First-principles data

F at the Σ3 (110) twist grain boundary in bcc Mo (interstitial, 1.19 solute atoms per nm²) was studied in r2SCAN meta-GGA, where its shortest F–Mo interatomic distance equals 2.08 Å, its net atomic charge of the F solute from Bader analysis equals -0.83 e and its solute-induced expansion normal to the boundary (relative to the clean boundary) equals 0.07 Å.